DFT results

We ran DFT (PBE) on a two-dimensional crystal of BiSbSe$_{3}$ and found that its ionization energy is 5.74 eV.